DFT results

Task: estimate the r2SCAN-D4/SMD//B3LYP-D4 with no outer waters and a literature proton hydration energy result for the aqueous half-reaction [Mn(NH$_{3}$)$_{5}$(H$_{2}$O)]³⁺ + e⁻ → [Mn(NH$_{3}$)$_{5}$(H$_{2}$O)]²⁺ (remark: the same calculation in ωB97M-V/SMD missed its lab check; the method's mean absolute error on like measurements is 0.26 V).
Answer: standard reduction potential vs SHE 0.56 V

Task: estimate the r2SCAN ΔSCF result for an O atom (neighbours Ga at 1.87 Å (which has 4 O), Ga at 1.88 Å (5 O), Zn at 1.96 Å (3 O)) in non-crystalline Ga-Zn oxide of metal composition Ga:Zn = 2:1 (defect-free, quenched sample 4) (remark: not checked against measurements; a learned potential made the glass).
Answer: core-level O 1s binding-energy shift (relative to its element's mean in the defect-free film) 0.24 eV

Q: What does RPBE on r2SCAN+rVV10 geometries give for a shorted capacitor of wurtzite Al0.86Sc0.14N (0001) between Ti(0001) electrodes (8 cation planes thick, ordered alloy with zigzag chains of the rarer cation, hcp Ti strained to fit the film, single domain) (remark: the same calculation in r2SCAN+rVV10 missed its lab check; an interface reacted; includes any change in the interface's bonding)?
A: The change in the electron barrier on polarization switching (pointing away from the electrode minus toward it) is -1.03 eV.

Task: estimate the PBEsol on rescaled r2SCAN geometries result for a free-standing 1.18 nm diameter [2-1-10] nanowire of NbSi2 in P6222 (36 atoms per repeat, as Nb12Si24) (remark: this method missed its lab check on elements' work functions; partly reconstructed from the ideal cut).
Answer: work function 4.20 eV

Task: estimate the PBEsol (partly with r2SCAN force constants) + T-matrix and Boltzmann transport result for interstitial O in AlSb in F-43m (neutral, 1e20 defects/cm³, 300 K, relaxation-time approximation) (remark: the same calculation in r2SCAN missed its lab check; from a small supercell, whose images affect the defect strongly; rough, as an atom is too loosely held to be harmonic).
Answer: phonon frequency (below which 50% of the heat is carried) 1.1 THz and phonon mean free path (below which 50% of the heat is carried) 340 nm

Task: estimate the r2SCAN+rVV10 result for the band of the wag of CH2 bonded to two C (mixed with the wag of CH2 bonded to C and N; bend of OH bonded to Si; the higher in wavenumber of 2 such; one mode per cell) at the reacting site after the step O-H* + SiMe3(NC4H8) → O-SiMe2(NC4H8)* + CH4 on hydroxylated α-cristobalite SiO$_{2}$(101) (single silanols, 4.9 OH/nm²) (1.6 nm² cell) (remark: such values missed their lab check in r2SCAN+rVV10; the product may have lower forms).
Answer: harmonic wavenumber 1314 cm-1

Q: What does HSE06 give for a complex of antisite zinc on the gallium sublattice and substitutional lithium on the zinc site (Zn$_{\mathrm{Ga}}$–Li$_{\mathrm{Zn}}$) in monoclinic IGZO (InGaZnO$_{4}$) in #10 (Ga and Zn ordered in rows, charge -1, spin 1/2, about C1 symmetry, nucleus: Zn with 4 O at 1.97 to 1.99 Å, 1.97 Å from the atom with the most spin)?
A: The quadrupole coupling eQVzz/h of ⁶⁷Zn is -4.90 MHz, the field-gradient asymmetry η is 0.55, the net spin on the atom (in its Voronoi cell) is 0.000 electrons, the net s spin on the atom (in its PAW sphere) is -0.005 electrons, the net p spin on the atom (in its PAW sphere) is -0.006 electrons and the net d spin on the atom (in its PAW sphere) is 0.009 electrons.

Q: What does r2SCAN on r2SCAN+rVV10 geometries give for intact adsorbed MoO2Cl2 on C-type (bixbyite) Y$_{2}$O$_{3}$(111) without adsorbates (coverage 0.52 per nm²) (remark: partly dissociated, with a bond stretched by over 18%; at best metastable, as a reacted form is lower)?
A: The shift of the vacuum level by the adsorbate (relative to the adsorbate-free surface) is 0.70 eV.